When K3PmS6Y2 (C2/m, No. 12) is calculated with r2SCAN+rVV10, the shortest Y–S bond length is 2.76 Å, the shortest Pm–S bond length is 2.82 Å and the shortest K–S bond length is 3.14 Å.